DFT-HSE06 run on ZnSiO3 (space group Ibam, no. 72), point defect Mn_Zn, sublattice concentration 1/8 finished: lattice constant a = 9.435 Å, lattice constant b = 10.91 Å, lattice constant c = 5.481 Å, mean distance from the doped site to its 4 nearest neighbours = 2.014 Å, change in volume per atom = 0.674 %
r²SCAN+D4 run on MgBrAt (space group C2/m, no. 12), point defect Na_Mg, sublattice concentration 1/12 (remark: doubtful) finished: net spin moment of the cell = 0.328 μB, largest spin moment on one atom = 0.082 μB
DFT-r2SCAN run on La2AgCu (space group P4/mmm, no. 123), (110)-oriented surface, slab thickness = 13.1 Å finished: surface energy = 0.83 J/m²
r²SCAN+D4 run on UB2O6 (space group C2/c, no. 15), two-dimensional crystal, 2L (remark: doubtful) finished: mean electron mass = 7.61 electron masses
DFT-PBEsol run on YAlSi (space group P31m, no. 157), point defect V_Si⁰ (next to 3 Al and 6 Y), supercell size: 27 atoms finished: density of states within about 0.4 eV of the Fermi level = 0.509 states/eV per atom
DFT-r2SCAN run on VSnS4 (space group Imma, no. 74), (110)-oriented surface, slab thickness = 9.8 Å finished: mean distance to the nearest neighbour = 2.349 Å, distance between the film's outermost nuclei = 7.960 Å, shortest distance between two atoms = 2.178 Å
r²SCAN+D4 run on ordered Cd0.6Zn0.4S0.8Te0.2 (space group Imm2, no. 44), point defect V_Cd⁰ (site 3 of 3), relative to the pure elements, supercell of 30 atoms finished: defect formation energy = 4.13 eV
rVV10 run on CoCl3 (space group C2/m, no. 12), two-dimensional crystal, 1 monolayer finished: ionization potential = 6.77 eV